clean (110) surface of NiAl, C atom (bonded to H and 2 C, and to Ni of the surface) of adsorbed MgCp2 (with a ligand detached from its metal), adsorption density 1.08 nm⁻²
functional: r2SCAN on r2SCAN+rVV10 geometries
remark: partly dissociated, with a bond stretched by over 18%
Q$_{Bader}$ of C (ground state): -0.13 e
Bader charge on C in the core-hole state, including the charge of the hole: -1.23 e
screening electrons gained by the adsorbate with the core hole (Bader count, which overstates charge transfer): 0.64

the aqueous cleavage of the Si-B bond of SiH2(OH)-BH3⁻ (a cluster model of boron-doped silicon) by HF with H3O⁺, 3 further explicit waters, etchant at 1 mol/L, its parts already together, direct path with no adduct
functional: DLPNO-CCSD(T)/CBS//B3LYP-D4 plus ωB97M-V/SMD solvation
remark: this method missed its lab check; the change with temperature is unreliable
log10 of the pseudo-first-order Eyring rate constant per bond in s⁻¹ at 80 °C and 1 mol/L preassociated etchant: 1.7

(001) slab in vacuum with 4 cation layers cleaved from bulk θ-Al$_2$O$_3$ (space group C2/m), indices defined for lattice constants 11.8, 2.9, 5.6 Å, nothing adsorbed
functional: one-shot HSE06 on r2SCAN+rVV10 orbitals and geometries
remark: not checked against measurements; it may have no barrier to the lower form; only metastable; the k-mesh can miss a band edge
ionisation energy on the higher-vacuum-level side: 9.49 eV
IE (lower-E$_{vac}$ face): 7.11 eV
depth of the conduction band minimum below the higher of the two surface vacuum levels: 5.51 eV
electron affinity E$_{ea}$ of the termination with the lower vacuum energy: 3.13 eV
computed E$_g$ (counting any surface states): 3.98 eV

CuAl2 (space group I4/mcm), added Al atom, having taken the site of one Cu, which it pushed off
functional: r²SCAN
point-defect relaxation volume from a 192-site supercell calculation: 24.9 Å^3
d$_{min}$(defect–Cu): 2.37 Å

monoclinic ZrO2 (space group P21/c), Cl on O's site next to Si on Zr's site, charge 0, spin 1/2, on the O site with 3 Zr at a mean 2.09 Å, about C1 symmetry, nucleus: Cl with 1 Si at 2.35 Å, 2 Zr at 2.54 Å and 1 O at 2.70 Å, part of the defect, 2.54 Å from the atom with the most spin
functional: HSE06
remark: this charge is never the stable one; the isotropic part lacks core polarization; in a test radical the isotropic part was over 25% off the all-electron value
³⁵Cl isotropic HFCC: 0.47 MHz
axial part b of the chlorine-35 hyperfine interaction (where A∥ = a + 2b): 0.63 MHz

elementary step NH$_3$* → NH$_2$* + H* on PF$_3$-covered Ru(0001) with 2.9 preadsorbed PF$_3$ per nm², 1.02 nm² of surface per periodic cell
functional: optB88-vdW//rev-vdW-DF2
remark: not checked against measurements
ΔE$_{rxn}$ (species adsorbed separately): 0.03 eV

beta-Ga$_2$O$_3$ (space group C2/m, monoclinic), defect pair of a N-for-O substitution and interstitial Li, charge +1, spin 1/2, on the O site with 3 Ga at a mean 1.87 Å, about C1 symmetry, nucleus: O with 3 Ga at 1.81 to 1.94 Å, 2.94 Å from the atom with the most spin
functional: HSE06
¹⁷O A-tensor eigenvalue of smallest magnitude: -0.54 MHz
oxygen-17 hyperfine interaction tensor eigenvalue with the middle absolute value: -0.55 MHz
largest-magnitude principal value of the ¹⁷O hyperfine tensor: -13.2 MHz
core contribution to the ¹⁷O Fermi contact term: 3.33 MHz

amorphous In-Zn-O with In:Zn = 1:5, O atom (bonded to 1 In and 3 Zn; 3.29 Å from the defect) at an O vacancy (charge 0; the missing O was bonded to 1 In and 3 Zn; nearest metals Zn at 1.7 Å, In at 1.8 Å, Zn at 2.1 Å, Zn at 2.2 Å and Zn at 3.2 Å)
functional: r²SCAN
remark: such values missed their lab check; a learned potential made the glass; includes a lasting rearrangement of the glass
¹⁷O C_Q: -1.93 MHz
EFG asymmetry parameter η: 0.27

bixbyite In$_2$O$_3$, defect pair of a Ga-for-In substitution and a Zn-for-In substitution, charge 0, spin 1/2, on the In site with 6 O at a mean 2.18 Å and the In site with 6 O at a mean 2.19 Å, about C1 symmetry, nucleus: Zn with 5 O at 2.00 to 2.30 Å, part of the defect, 2.66 Å from the atom with the most spin
functional: PBEsol on HSE06 geometries
remark: a lower, rearranged state exists
quadrupole coupling constant of ⁶⁷Zn: -17.3 MHz
spin density integrated over the atom's Voronoi cell: 0.021 electrons

amorphous In-Zn-O with In:Zn = 2:1, O atom (bonded to 2 In and 1 Zn; 3.26 Å from the defect) at an O vacancy with one H 2.8 Å away (charge -1; as H on metal; the missing O was bonded to 3 In; the metals nearest to the vacant site are In at 1.4 Å, Zn at 2.0 Å, Zn at 2.4 Å, In at 2.5 Å and Zn at 3.2 Å)
functional: HSE06 on r2SCAN geometries
remark: such values missed their lab check; a learned potential made the glass; the structure isn't a minimum in HSE06; it may ionize in a larger cell; metals trap two of the electrons, and in HSE06 such forms are almost never as stable as charge +1
¹⁷O C_Q: 5.59 MHz

intermediate in the aqueous cleavage of the Si-O bond of Si(OH)3-OHf(OH)3 (a cluster model of a silicate of Hf) by water (helped by H3PO4), 3 further explicit waters, etchant at 1 mol/L, associative path; at this point: adduct
functional: ωB97M-V/SMD//B3LYP-D4
Si–O(leaving group) Wiberg bond index: 0.47
intrinsic atomic orbital partial charge on the central silicon atom: 1.88 e
net atomic charge of the leaving O from IAO population analysis: -0.83 e

GaAs, defect pair of a Ga-on-As antisite defect and a N-for-As substitution, charge 0, spin 1, about Cs symmetry, nucleus: As with 4 Ga at 2.45 to 2.47 Å, 4.02 Å from the atom with the most spin, mean of 2 alike, the lower in isotropic coupling's size of 2 such
functional: HSE06
remark: the ground state is unsure; the isotropic part lacks core polarization; in a test radical the isotropic part was over 25% off the all-electron value
isotropic hyperfine coupling to arsenic-75: 21.7 MHz
⁷⁵As anisotropic hyperfine constant b (A∥ = a + 2b): 7.52 MHz